DFT results

the reaction CH2CHCHCH* + O* → CHCHCHCH* + OH* on Ru(0001) by optB88-vdW//rev-vdW-DF2 (remark: not checked against measurements) → ΔrE for separately adsorbed species 0.41 eV